Compound & Space group & System & Theory & Result \\
\hline
monoclinic InGeBi & Cm & - & BEEF-vdW & ΔEf 0.2 eV/atom \\
rhombohedral CsNa₂BiBr₆ & R3 & - & r2SCAN meta-GGA & lowest zone-center optical phonon frequency (negative if imaginary) 29.44 1/cm; direction-averaged optical dielectric constant 3.227; directionally averaged long-wavelength refractive index 1.796; birefringence Δn (ne − no) -0.017 \\
cubic ZnNiH₃ & Pm-3m & - & WC & calculated band-gap energy 0.0 eV \\
tetragonal Sr₂ZrO₃F₂ & P4/nmm & on the lattice of Sr2TiO3F2 & r2SCAN meta-GGA & lowest zone-center optical phonon frequency (negative if imaginary) 50.40 1/cm; direction-averaged optical dielectric constant 3.206; directionally averaged long-wavelength refractive index 1.790; birefringence Δn (ne − no) -0.061 \\